NiSi (Pnma), bromine interstitial (Br_{i}), most stable site, Br takes a site of Si and pushes that atom out, Br next to 6 Ni and 3 Si, one Si atom moved from its own site to a site of Ni, host Ni displaced off the lattice sites, Br taken from HBr with release of H2 | RPBE on rescaled r2SCAN geometries (remark: not checked against measurements; the small cell strains the interstitial, raising its energy) | heat of solution without zero-point correction: 5.75 eV | dissolution energy with r2SCAN zero-point correction: 5.75 eV
Ta2N (P-31m), platinum interstitial (Pt_{i}) | r2SCAN (remark: not checked against measurements) | Pt defect formation energy (reference: elemental bulk Pt): 5.53 eV
TiSi (Pnma), germanium substitutional on silicon (Ge_{Si}) | optB86b-vdW on r2SCAN geometries (remark: not checked against measurements) | dissolution energy of Ge with elemental bulk Ge and Si as reference states: 0.36 eV
RhSi (Pnma), tin substitutional on silicon (Sn_{Si}), rich limits set by the pure elements or spontaneous vacancies, ignoring other compounds | optB86b-vdW on r2SCAN geometries (remark: not checked against measurements) | solution energy of Sn under Rh-rich conditions, relative to bulk Sn: -0.20 eV | solution energy of Sn under Si-rich conditions, relative to bulk Sn: 1.37 eV
TiAl3 (I4/mmm), one I atom captured by the Ti monovacancy, I next to 3 Ti and 9 Al, one Al atom moved from its own site to a site of Ti, including the vacancy's formation, I taken from I2 gas, removed Ti referred to the pure element | r2SCAN (remark: not checked against measurements) | heat of solution without zero-point correction: 4.71 eV | solution energy E_sol including zero-point energy: 4.73 eV
NbAl3 (I4/mmm), Ca on Al's site, the lowest of the inequivalent sites, rich limits set by the pure elements or spontaneous vacancies, ignoring other compounds | PBEsol on r2SCAN geometries (remark: not checked against measurements) | solution energy of Ca under Nb-rich conditions, relative to bulk Ca: 1.77 eV | solution energy of Ca under Al-rich conditions, relative to bulk Ca: 2.34 eV
CuAl2 (I4/mcm), lanthanum substitutional on aluminum (La_{Al}), rich limits set by the pure elements or spontaneous vacancies, ignoring other compounds | PBEsol on r2SCAN geometries (remark: not checked against measurements) | solution energy of La under Cu-rich conditions, relative to bulk La: -0.13 eV | solution energy of La under Al-rich conditions, relative to bulk La: 0.13 eV
Hf (P63/mmc), substitutional silicon atom (Si_{Hf}) | PBEsol on r2SCAN geometries (remark: not checked against measurements) | Si defect formation energy (reference: elemental bulk Si): -0.83 eV